HSE06 hybrid DFT predicts that Pb3Hf2ZrO9 [P3m1] has an E_f of -2.56 eV per atom.

r2SCAN meta-GGA predicts that BeZnSi2Sb4 [I-4] has a hole eff. mass (directional harmonic avg.) of 0.154 m_e.

DFT-LDA gives TiHfZn4 [F-43m] (remark: doubtful: differences from other cells or methods may come from unequal k-meshes, smearings or other settings) a maximum local spin moment of 0.718 Bohr magnetons.

HSE06 hybrid DFT gives Cs2SrZn2Se3S [Cm] a frequency of the lowest Γ-point optical mode (negative values denote imaginary frequencies) of 41.67 1/cm.

rigid-ion Morse (force field) gives CaZrSiGeO7 [P1] (remark: doubtful: the cell and its end members may not have kept one structure) an alloy formation enthalpy from the C2 parent compounds CaZrSi2O7 and CaZrGe2O7 of -0.001 meV per atom.

optB88-vdW predicts that HfNi4Ga [Cmmm] has a density of electronic states g(E) within roughly 0.2 eV on either side of the Fermi level of 0.677 states/eV per atom.

PET-OMat-S (machine-learned potential) predicts that V2WB6 [R-3m] has a G_VRH of 199.3 GPa, a modulus of elasticity (Hill average) of 478.8 GPa, a C11 of 611.9 GPa, a C12 of 96.01 GPa, a C13 of 157.7 GPa and a C33 of 387.0 GPa.

rMS-RPBEl gives Nb3Si2 [P4/mbm] an E_f of -0.65 eV per atom.

r2SCAN meta-GGA gives Ag4Zn2Si2Se3S5 [P1] (+1.5% uniaxial strain along [100]) a frequency of the lowest Γ-point optical mode (negative values denote imaginary frequencies) of 31.89 1/cm, a mean clamped-ion dielectric constant of 6.181 and a zero-frequency electronic refractive index (directional average) of 2.486.

DFT (PBEsol) predicts that Zn6Te5O [P31m] has an E_f of -0.50 eV per atom.

r2SCAN meta-GGA predicts that CdHg2ZnTe4 [Amm2] has a lattice parameter a of 4.559 Å, a cell parameter along the b axis of 9.140 Å, a cell parameter along the c axis of 12.90 Å, a volumetric mass density of 6.731 g/cm^3, an average nearest-neighbour interatomic distance of 2.748 Å and a mean nearest-neighbour (NN) distance of tellurium for a coordination number of 4 of 2.796 Å.

r2SCAN meta-GGA gives Cs3TaO2S2 [Imm2] (at 2 GPa) a frequency of the lowest Γ-point optical mode (negative values denote imaginary frequencies) of -72.29 1/cm, a mean clamped-ion dielectric constant of 3.164 and a zero-frequency electronic refractive index (directional average) of 1.779.